Within PBEsol, SrMgZn2HF7 [No. 38] (remark: doubtful: the cell and its end members may not have kept one structure) is found to have an energy of mixing from SrMgZn2F8 and SrMgZn2H8 in the Cmmm structure of -4.538 meV/atom.